Simulation summary

Within ωB97M-V//ωB97X-D3(BJ), the gas-phase dissociative ionization e⁻ + GeF4(py) → GeF3(py) + F⁺ + 2 e⁻ (py: pyridine) (remark: not checked against measurements) is found to have a thermochemical onset at 0 K of 22.76 eV.